| Crystal | Symmetry | Case | Theory | Result |
|---|---|---|---|---|
| monoclinic TaS3 | P21/m | (10-1) surface | DFT (r2SCAN) | H adsorption energy (r2SCAN) 0.38 eV |
| (10-12) CoNi<sub>2</sub>Ga<sub>3</sub> surface | P-3m1 | slab: large | DFT (r2SCAN) | H adsorption energy (r2SCAN) -0.24 eV; CH<sub>3</sub> adsorption energy (r2SCAN) 0.93 eV; E<sub>ads</sub>(H) − E<sub>ads</sub>(CH<sub>3</sub>) (r²SCAN) -1.16 eV |